Calculated properties

compound; space group; functional; N(E) within ~0.4 eV of EF [states/eV per atom]
Ni₃GeSi₂; P2₁/m, No. 11; DFT (LDA); 0.306